Simulation summary

r2SCAN+rVV10 gives the etch step (*O)SiF3 + HBr(g) → *OH + SiBrF3(g) (HBr breaking the last Si-O back bond; once the site has reacted with 2 HF) on a-SiO2 with 4.1 surface OH sites per nm² (at the Si that starts bonded to F at 1.56, F at 1.57, F at 1.57 and O at 1.60 Å, whose 1.60 Å bond breaks, 1.45 nm² cell) (remark: one patch of a glass that a learned potential made; one site of one small amorphous model; the surface is metastable, as it has a lower form; so low a frequency is only rough) a lower bound on the imaginary frequency of the transition state of 129 cm⁻¹. r2SCAN+rVV10 gives the reaction Si3H8(g) + H* → Si2H5* + SiH4(g) (exchange with a surface group; the molecule's Si atom gives one of its own H atoms to the leaving group, and takes the surface's) at a surface Si atom on H-terminated Si(110) (1.25 nm² cell) a lower bound on the imaginary frequency of the transition state of 69 cm⁻¹. r2SCAN+rVV10 predicts that the reaction Si2H6(g) + H* → SiH3* + SiH4(g) (exchange with a surface group; the molecule's Si atom gives one of its own H atoms to the leaving group, and takes the surface's) at a surface Si atom on H-terminated Si0.5Ge0.5(001)-(2×1), pseudomorphically strained to Si (−2.0%) (2.36 nm² cell) (remark: one random arrangement of the alloy) has a lower bound on the imaginary frequency of the transition state of 40 cm⁻¹.